Calculated properties

Q: What does r2SCAN give for triclinic YP₅O₁₄ in P1, triclinic?
A: The E_above_hull is 13 meV atom⁻¹, the cohesive energy is 5.57 eV/atom and the crystallographic density Dx is 3.05 g/cm³.

Q: What does r2SCAN give for trigonal ZrHf₃C₂Te₂ in P3m1, trigonal?
A: The Fermi-level DOS including spin-orbit effects is 0.19 per eV per atom.

Q: What does r²SCAN+rVV10 give for Rb2NaTmCl6 in Fm-3m?
A: The modulus of rigidity (G) is 14.2 GPa, the Young's modulus is 36.0 GPa, the negative ratio of transverse to axial strain is 0.26, the crystallographic density Dx is 3.34 g/cm³, the bulk modulus −V(∂P/∂V) is 25.5 GPa and the universal anisotropy index (5G_V/GR + KV/KR − 6) is 0.77.

Q: What does r2SCAN give for CaTi4O9 in P4/n?
A: The effective mass of electrons is 1.40 m_e.

Task: estimate the r2SCAN result for tetragonal Mn₂SrAsP in I4mm, tetragonal.
Answer: E_above_hull 6 meV atom⁻¹, cohesive energy 3.86 eV/atom and crystallographic density Dx 4.85 g/cm³

Task: estimate the r2SCAN result for SmAu2Al2 in P4/nmm.
Answer: samarium 5d occupation number per atom 2.2, occupied Sm 5d band centre relative to EF -2.23 eV, gold 5d occupation number per atom 9.6, occupied Au 5d band centre relative to EF -5.54 eV, aluminum 3p occupation number per atom 2.4 and occupied Al 3p band centre relative to EF -3.23 eV

Task: estimate the r²SCAN+rVV10 result for orthorhombic AuGdBaSe₂S in Cmcm, orthorhombic.
Answer: S quadrupolar coupling constant CQ (absolute value) 11.1 MHz and highest nuclear quadrupole resonance frequency of sulfur 6.23 MHz

Q: What does r2SCAN give for tetragonal GaMg₂SrSi in I4mm, tetragonal?
A: The calculated energy gap is 0.00 eV.

Task: estimate the r2SCAN result for Ba3Au4In4 in Immm.
Answer: Au–In nearest-neighbor distance 2.89 angstrom and Ba–Au nearest-neighbor distance 3.35 angstrom

Q: What does r2SCAN give for Re2P in Pnma?
A: The stiffness coefficient c11 is 676 GPa, the stiffness coefficient c12 is 212 GPa, the stiffness coefficient c13 is 204 GPa, the stiffness coefficient c22 is 525 GPa, the stiffness coefficient c23 is 159 GPa and the stiffness coefficient c33 is 528 GPa.

Q: What does r²SCAN+rVV10 give for rhombohedral CaSrAsBr in R3m, rhombohedral?
A: The main component Vzz of the EFG tensor at Sr is 2.70 ×10²¹ V/m², the ηQ(Sr) is 0.00, the Sr quadrupolar coupling constant CQ (absolute value) is 19.9 MHz, the highest nuclear quadrupole resonance frequency of strontium is 3.32 MHz, the main component Vzz of the EFG tensor at Ca is 2.29 ×10²¹ V/m² and the ηQ(Ca) is 0.00.

Q: What does r2SCAN give for rhombohedral AgCo₂Sc₄ in R3̄m, rhombohedral?
A: The density of states at the Fermi energy is 0.60 per eV per atom.

Task: estimate the r2SCAN result for hexagonal GaPdZr in P6̄m2, hexagonal.
Answer: zirconium 4d occupation number per atom 2.9, occupied Zr 4d band centre relative to EF -2.22 eV, palladium 4d occupation number per atom 9.2, occupied Pd 4d band centre relative to EF -3.55 eV, gallium 4s occupation number per atom 1.2 and occupied Ga 4s band centre relative to EF -6.65 eV

Task: estimate the r2SCAN result for Gd2RuAl3 in P63/mmc.
Answer: magnetic moment 2.46 μB per atom

Q: What does r2SCAN give for tetragonal MgSr₄Ba in P4/mmm, tetragonal?
A: The CIE L* is 81, the a* is 3, the color parameter b* is 10 and the C* is 10.

Q: What does GW (G0W0@HSE06) give for trigonal CdHgTe₂ in P3m1, trigonal?
A: The calculated min. direct gap is 0.81 eV, the VBM quasiparticle weight Z is 0.76 and the Z_CBM is 0.78.

Q: What does r²SCAN+rVV10 give for C11H16N2O6Zn in P1?
A: The stiffness coefficient c44 is 6.3 GPa, the stiffness coefficient c55 is 16.1 GPa, the stiffness coefficient c66 is 13.4 GPa, the stiffness coefficient c14 is 2.1 GPa, the stiffness coefficient c15 is 2.0 GPa and the stiffness coefficient c16 is 2.0 GPa.

Task: estimate the r2SCAN result for orthorhombic SnUIn₂O₈ in Cmmm, orthorhombic.
Answer: atomic volume 13.2 Å³/atom

Q: What does r2SCAN give for rhombohedral Sc₂CBi in R3̄m, rhombohedral?
A: The avg. Bader vol. (Sc) is 11.1 Å³, the avg. Bader vol. (C) is 19.2 Å³ and the avg. Bader vol. (Bi) is 34.2 Å³.

Task: estimate the r²SCAN+rVV10 result for monoclinic NbBaNaS₄ in P2₁/c, monoclinic.
Answer: atomic volume 26.3 Å³/atom

Q: What does r2SCAN give for orthorhombic Zr₂HfO in Pnna, orthorhombic?
A: The atomic volume is 17.8 Å³/atom.

Q: What does r²SCAN+rVV10 shifted to the HSE06 gap give for monoclinic CdBiSe₂I in C2/m, monoclinic?
A: The long-wavelength index of refraction is 3.10, the high-frequency relative permittivity is 9.59, the real part of the complex refractive index at 589 nm is 3.66, the long-wavelength birefringence is 0.305, the birefringence at a wavelength of 589 nm is 0.525 and the E_onset (direct absorption, α = 1/μm) is 2.27 eV.

Task: estimate the r²SCAN+U result for Sr2La2CuMnO8 in C2/m.
Answer: modulus of rigidity (G) 77.0 GPa, Young's modulus 196 GPa, negative ratio of transverse to axial strain 0.27, crystallographic density Dx 6.26 g/cm³, bulk modulus −V(∂P/∂V) 143 GPa and universal anisotropy index (5G_V/GR + KV/KR − 6) 0.08

Q: What does r2SCAN give for rhombohedral Hf₄MnS₈ in R3̄m, rhombohedral?
A: The calculated energy gap is 0.00 eV.

Q: What does r2SCAN give for MgMnRh2 in P4/mmm?
A: The modulus of rigidity (G) is 78.8 GPa, the Young's modulus is 202 GPa, the negative ratio of transverse to axial strain is 0.28, the crystallographic density Dx is 8.34 g/cm³, the bulk modulus −V(∂P/∂V) is 152 GPa and the universal anisotropy index (5G_V/GR + KV/KR − 6) is 0.51.

Task: estimate the r²SCAN+rVV10 result for tetragonal Ba₈As₅Se in I4̄, tetragonal.
Answer: Ba–As nearest-neighbor distance 3.28 angstrom and Ba–Se nearest-neighbor distance 3.31 angstrom

Task: estimate the r2SCAN result for tetragonal Ag₃Y in I4/mmm, tetragonal.
Answer: average Y Bader charge 1.72 e and average Ag Bader charge -0.57 e

Task: estimate the r2SCAN result for wurtz-stannite SnMnAg₂S₄.
Answer: stiffness coefficient c44 12.2 GPa, stiffness coefficient c55 11.8 GPa and stiffness coefficient c66 11.4 GPa

Task: estimate the r2SCAN result for PdCu2Au3In3 in P-62m.
Answer: ε1 at 633 nm -15 and absorptive part ε2 of the complex permittivity for 633 nm light 11

Task: estimate the r²SCAN+rVV10 result for monoclinic C₁₆H₁₃Cl₂N₃S in C2/c, monoclinic.
Answer: sulfur 3p occupation number per atom 4.5, VBM-referenced center of mass of the occupied S 3p partial DOS -1.03 eV, chlorine 3p occupation number per atom 5.1 and VBM-referenced center of mass of the occupied Cl 3p partial DOS -3.71 eV

Q: What does r2SCAN give for monoclinic AlPt₃KO₈ in Cm, monoclinic?
A: The calculated min. direct gap is 1.80 eV and the calculated band gap with SOC is 1.66 eV.

Task: estimate the r²SCAN+rVV10 result for YGaF6 in C2/m.
Answer: dE_g/dP 28.4 meV/GPa, calculated ∂Eg/∂(ln V) -1.04 eV, calculated hydrostatic deformation potential of the lowest direct gap (dE/d ln V) -1.47 eV and bulk modulus −V(∂P/∂V) 36.7 GPa